DFT results

Compound	Symmetry	System	Method	Enthalpy difference with respect to the P42/mnm structure [meV per atom]
CSe₂	#205	at 2 GPa	r²SCAN+D3(BJ)	-16.40